- Ca$_{3}$Pd$_{2}$Zn$_{2}$As$_{4}$ [No. 164]: r²SCAN imaginary part of the dielectric constant due to interband transitions at 3 eV 11, imaginary part of the dielectric constant due to interband transitions at 5 eV 7.5
- KPuTe4 [P4/nbm]: r2SCAN+rVV10 hole effective mass m$_{h}$* in the (001) plane 2.8 m0